Computed values

Au3CsSe2 (space group P-3m1), -2.25% biaxial strain in the (10-10) plane by DFT-PBE (remark: without LO-TO splitting) -> highest zone-center phonon frequency 232 cm-1
CuSnCd2O4 (space group Pmm2) by MACE-MPA-0 (machine-learned potential) -> lowest optical phonon at the zone centre (negative if imaginary) 42.88 cm⁻¹
Hf2TaSi3C6 (space group P3m1) by PET-MAD-S 1.6 (machine-learned potential) -> bulk modulus 186 GPa
hafnium(IV) nitride (Hf3N4) (space group I-43d) by DFT-PBEsol (remark: doubtful) -> mean distance to the nearest neighbour 2.042 Å, lattice constant a 7.507 Å, mean distance from the Hf site to its 4 nearest neighbours 2.042 Å